Calculated properties

Calculations on (cyclopentadienyl)tris(dimethylamido)hafnium adsorbed on a full inhibitor layer of acetylacetone (enol) (bound by Hacac → C5H7O2* + ½ H2; 2.7 per nm²), less one molecule per cell, on Cu(111) (clean surface) (surface cell area 1.48 nm²) with transition-state theory on rev-vdW-DF2//r²SCAN+rVV10 (remark: not checked against measurements; with estimated vibrations) yield an Arrhenius activation energy for molecular desorption (250 °C) of 0.82 eV, a base-10 logarithm of the rate constant for desorption of the intact molecule in s⁻¹ at 150 °C of 9.3, a base-10 logarithm of the rate constant for desorption of the intact molecule in s⁻¹ at 250 °C of 11.2 and a base-10 logarithm of the rate constant for desorption of the intact molecule in s⁻¹ at 350 °C of 12.5.
Calculations on Zr on Si's site next to a vacancy of O in alpha-quartz SiO2 (space group P3221) (charge 0, atom: Zr with 3 O at 1.92 to 1.94 Å, part of the defect) with r²SCAN ΔSCF (remark: such values missed their lab check, which had only other elements) yield a Zr 3d XPS chemical shift vs. Zr on the Si site (q = 0) of -0.21 eV, an initial-state component of the Zr 3d XPS chemical shift, referenced to zirconium substituting for silicon in the 0 charge state of 0.22 eV and a final-state contribution to the Zr 3d core-level shift relative to Zr on the Si site in charge state 0 of -0.43 eV.